Computed values

Calculations on C20H8S2 in No. 14 (at 2 gigapascals) with r2SCAN+D3(BJ) yield a CBM effective mass of 6.48 m0.
With rVV10, we obtain for C22H15Cl2O6P in No. 1 (remark: doubtful) a CBM effective mass of 4.64 m0.
With GGA-PBEsol, we obtain for ZrTi3Ni4In2Sb2 in No. 5 (remark: doubtful) a CBM effective mass of 0.63 m0.
With HSE06+D3(BJ), we obtain for C22H24Te4 in No. 2 (remark: doubtful: the cell isn't fully relaxed) a CBM effective mass of 3.73 m0.